First-principles data

Task: estimate the r2SCAN with semicore states result for an O atom (bonded to 4 In at 2.08 to 2.52 Å) in amorphous indium gallium oxide with an atomic In:Ga ratio of 3:1 (defect-free, quenched sample 7) (remark: such values missed their lab check; a learned potential made the glass).
Answer: C_Q (e²qQ/h) of ¹⁷O 3.37 MHz

Q: What does PBEsol on r2SCAN geometries give for an excess Hf atom in non-crystalline Ru37Ta37N26 (relaxed from the largest voids, mean over sites) (remark: not checked against measurements; a learned potential made the glass)?
A: The solution energy relative to bulk Hf is -1.06 eV.

Task: estimate the LAK on r2SCAN geometries result for a Zn atom (bonded to 4 O; 3.34 Å from the defect) at interstitial H (charge -1; as a hydroxyl; nearest metals Zn at 2.5 Å, In at 2.5 Å, Zn at 2.6 Å, In at 2.7 Å and Zn at 2.7 Å) in amorphous indium zinc oxide with an atomic In:Zn ratio of 1:3 (remark: such values missed their lab check; a learned potential made the glass; it may ionize in a larger cell; metals trap two of the electrons, and in HSE06 such forms are almost never as stable as charge +1).
Answer: ⁶⁷Zn quadrupolar coupling constant C_Q 37.1 MHz

Task: estimate the TASK on r2SCAN geometries result for the F-43m BAs host with tellurium incorporated at 1.56% of the arsenic lattice positions (5.7×10²⁰ cm⁻³) (periodic array of neutral dopants, at the undoped r2SCAN lattice, no spin-orbit coupling) (remark: not checked against measurements).
Answer: band velocity at EF normalised to the undoped value after correction for band folding by the dopant array 0.99, spectral weight of the unfolded band at the Fermi surface 95 %, tellurium admixture in the band at the Fermi energy 4.7 % and contribution of the replaced host atom to the band at the Fermi surface before doping 0.9 %

Task: estimate the r2SCAN+rVV10 result for an unsupported (101) nanosheet comprising 6 cationic layers of t-ZrO2 (P42/nmc) (indexed on a 3.6 × 3.6 × 5.2 Å cell, bare, doped with 1 Ta for Zr and 1 N for O per 45 Å² cell, dopants in the second cation layer) (remark: not checked against measurements; the k-mesh can miss a band edge).
Answer: IP (surface near the dopants) 6.33 eV, ionization potential on the side away from the dopants 7.14 eV, electron affinity (E_vac − EC), near-dopant face 2.60 eV, electron affinity of the far surface 3.42 eV and calculated band gap Eg (counting any surface states) 3.73 eV

Q: What does a collision-limit estimate on ωB97M(2)//PBE0-D3(BJ) give for the gas-phase reaction AlF3(py) → AlF3 + pyridine (py: pyridine) (remark: not checked against measurements)?
A: The upper bound on log10(k∞/s⁻¹) at 200 °C is -1.6 and the upper bound on log10(k∞/s⁻¹) at 300 °C is 1.8.

Q: What does one-shot HSE06 on r2SCAN+rVV10 orbitals and geometries give for a free-standing TiO2(110) thin film (rutile, P42/mnm, 6 cation layers) (2×1 cell, bare, doped with 2 N for O and 1 O vacancy per 38 Å² cell, dopants in the second cation layer) (remark: the same calculation in r2SCAN+rVV10 missed its lab check)?
A: The dopant segregation energy ΔE_seg from the middle of the film (negative when favoured) is -0.020 eV per N.

Q: What does r2SCAN+rVV10 on r2SCAN geometries give for decohesion between adjacent (110) planes in cubic tantalum nitride (Fm-3m) (cut between atomic planes 1.55 Å apart, with Ta and N outermost on both sides) (remark: not checked against measurements; in r2SCAN the structure is unstable, or nearly so, even before it's strained; r2SCAN probably overstates the clean faces' magnetism)?
A: The maximum traction under rigid separation (estimated at the r2SCAN peak-traction opening) is 40.3 GPa.

Q: What does LAK on r2SCAN geometries give for a Zn atom (bonded to 4 O; 3.30 Å from the defect) (the higher in coupling of 2 such) at an O vacancy holding one H (charge -1; as H on metal; the missing O was bonded to 1 Ga and 3 Zn; nearest metals Ga at 1.6 Å, Zn at 1.7 Å, Zn at 2.1 Å, Zn at 2.2 Å and Zn at 3.0 Å) in amorphous gallium zinc oxide with an atomic Ga:Zn ratio of 1:5 (remark: such values missed their lab check; a learned potential made the glass; it may ionize in a larger cell; metals trap two of the electrons, and in HSE06 such forms are almost never as stable as charge +1; the sign means little, as η is near 1)?
A: The ⁶⁷Zn quadrupolar coupling constant C_Q is 12.3 MHz.

Task: estimate the r2SCAN+rVV10//rev-vdW-DF2 result for Rh(100) slab with a NO adsorbate layer (1.16 nm² cell) (remark: a forced packing, past saturation).
Answer: average chemisorption or physisorption energy per adsorbate at 14.6 per nm², negative if bound -2.16 eV

Q: What does HISS give for near-interface oxygen vacancy in a-HfO2/a-Al2O3 (0.9 Å into the amorphous HfO2 from interface 1, at a site bonded to 1 Al + 2 Hf, Fermi level at the VBM of amorphous HfO2, against O2 molecules) (remark: one site in one model; not checked against measurements)?
A: The E_f (q = 0) is 6.82 eV.

Task: estimate the r2SCAN+rVV10 result for the band of the rock of CH3 bonded to N (2 modes per cell) at the reacting site after the step NMe2* → NMe* + CH3* (earlier: NMe2 is adsorbed alone) on Ru(0001) (clean) (1.0 nm² cell) (remark: such values missed their lab check in r2SCAN+rVV10; the product may have lower forms).
Answer: intensity-weighted harmonic frequency ΣI_iω_i/ΣI_i 1093 cm⁻¹ and harmonic vibrational frequency upon H-to-D isotopic substitution 866 cm⁻¹